Calculated properties

TiC(001)/P4mm-KNbO$_3$(001)/TiC(001) capacitor under short-circuit boundary conditions, 16 cation planes thick, ending in NbO2 below and KO above, rock-salt TiC strained to fit the film, abrupt single-domain model | r2SCAN+rVV10 (remark: not checked against measurements; the electrode is strained by up to 8.1%) | excess energy of the P↑ state over the P↓ state 0.01 J m⁻²
short-circuited thin-film capacitor of (001)-oriented P4mm BaTiO$_3$ contacted by the RuO$_2$ planes of two SrRuO$_3$(001) electrodes, 17 cation planes thick, ending in BaO, cubic perovskite SrRuO3 strained to fit the film, abrupt single-domain model, with Ca in place of all the outermost cations at its top interface | spin-polarized r2SCAN+rVV10 on geometries relaxed without spin (remark: not checked against measurements) | excess energy of the P↑ state over the P↓ state -0.01 J m⁻²
Pt(111)/w-Al$_{0.67}$Sc$_{0.33}$N(0001)/Pt(111) capacitor in short circuit, 8 cation planes thick, ordered alloy with zigzag chains of the rarer cation, fcc Pt strained to fit the film, abrupt single-domain model, with 1/3 N removed for each outermost cation at its top interface | PBEsol with a finer k-mesh on r2SCAN+rVV10 geometries (remark: not checked against measurements) | excess energy of the P↑ state over the P↓ state 0.50 J m⁻²
short-circuited Mo(110)/Pca2_1-Hf$_{0.5}$Zr$_{0.5}$O$_2$(001)/Mo(110) heterostructure, 8 cation planes thick, ordered alloy, bcc Mo strained to fit the film, abrupt single-domain model, polarization counted from cubic fluorite, with W in place of all the outermost cations and 1 O added for each outermost cation at its top interface | spin-polarized r2SCAN+rVV10 on geometries relaxed without spin (remark: not checked against measurements) | excess energy of the P↑ state over the P↓ state -0.50 J m⁻²
TiN/Al$_{0.67}$Sc$_{0.33}$N/TiN stack in short circuit ((0001)-oriented wurtzite film, Ti-terminated (111) electrodes), 8 cation planes thick, ordered alloy with zigzag chains of the rarer cation, rock-salt TiN strained to fit the film, abrupt single-domain model, with 1/3 N removed for each outermost cation at its top interface | PBEsol on r2SCAN+rVV10 geometries (remark: not checked against measurements; the electrode is strained by up to 5.6%) | excess energy of the P↑ state over the P↓ state -0.01 J m⁻²
a shorted capacitor of polar (Pca21) Hf0.5Zr0.5O2 (001) between W(110) electrodes, 8 cation planes thick, ordered alloy, bcc W strained to fit the film, abrupt single-domain model, polarization counted from cubic fluorite, with 1/2 O removed for each outermost cation at its top interface | PBEsol with a finer k-mesh on r2SCAN+rVV10 geometries (remark: not checked against measurements) | excess energy of the P↑ state over the P↓ state 0.18 J m⁻²
TiN(001)/P4mm-BaTiO$_3$(001)/TiN(001) capacitor under short-circuit boundary conditions, 16 cation planes thick, ending in TiO2 below and BaO above, rock-salt TiN strained to fit the film, abrupt single-domain model | RPBE on r2SCAN+rVV10 geometries (remark: not checked against measurements; the electrode is strained by up to 6.1%) | excess energy of the P↑ state over the P↓ state 1.13 J m⁻²
(001)-oriented ferroelectric BaTiO$_3$ film (P4mm) sandwiched between short-circuited ruthenium-terminated RuAl(001) electrodes, 16 cation planes thick, ending in TiO2 below and BaO above, CsCl-type RuAl strained to fit the film, abrupt single-domain model | r2SCAN+rVV10 (remark: not checked against measurements; the electrode is strained by up to 5.9%) | excess energy of the P↑ state over the P↓ state 0.15 J m⁻²
short-circuited thin-film capacitor of (001)-oriented P4mm PbTiO$_3$ contacted by the RuO$_2$ planes of two SrRuO$_3$(001) electrodes, 17 cation planes thick, ending in PbO, cubic perovskite SrRuO3 strained to fit the film, abrupt single-domain model, with Sr in place of all the outermost cations at its top interface | r2SCAN+rVV10 (remark: not checked against measurements) | excess energy of the P↑ state over the P↓ state -0.10 J m⁻²
(001)-oriented polar orthorhombic Hf$_{0.5}$Zr$_{0.5}$O$_2$ (space group Pca2_1) between short-circuited titanium-terminated TiN(111) electrodes, 8 cation planes thick, ordered alloy, rock-salt TiN strained to fit the film, abrupt single-domain model, polarization counted from cubic fluorite, with 1/2 N added for each outermost cation at its top interface | r2SCAN+rVV10 (remark: not checked against measurements) | excess energy of the P↑ state over the P↓ state 0.03 J m⁻² | top-electrode voltage at which both polarization states are equally stable (to first order) -0.03 V
short-circuited Ru(0001)/Pca2_1-Hf$_{0.5}$Zr$_{0.5}$O$_2$(111)/Ru(0001) heterostructure, 6 cation planes thick, ordered alloy, hcp Ru strained to fit the film, abrupt single-domain model, polarization counted from cubic fluorite, with 1 O removed for each outermost cation at its top interface | PBEsol with a finer k-mesh on r2SCAN+rVV10 geometries (remark: not checked against measurements) | excess energy of the P↑ state over the P↓ state 0.25 J m⁻²
tetragonal PbTiO$_3$(001) thin film (space group P4mm) with platinum (001) top and bottom electrodes shorted together, 17 cation planes thick, ending in TiO2, fcc Pt strained to fit the film, abrupt single-domain model, with Zr in place of all the outermost cations at its top interface | RPBE on r2SCAN+rVV10 geometries (remark: not checked against measurements) | excess energy of the P↑ state over the P↓ state -1.51 J m⁻²
TiN(001)/P4mm-PbTiO$_3$(001)/TiN(001) capacitor under short-circuit boundary conditions, 16 cation planes thick, ending in TiO2 below and PbO above, rock-salt TiN strained to fit the film, abrupt single-domain model | spin-polarized r2SCAN+rVV10 on geometries relaxed without spin (remark: not checked against measurements; the electrode is strained by up to 8.1%) | excess energy of the P↑ state over the P↓ state 1.89 J m⁻²